r²SCAN gives tetragonal calcium zinc nitride (Ca$_{2}$ZnN$_{2}$) (I4/mmm) (300 K) a wavenumber below which modes carry 50% of the heat in a polycrystal with 100 nm grains of 130 cm-1 and a wavenumber below which modes carry 90% of the heat in a polycrystal with 100 nm grains of 280 cm-1.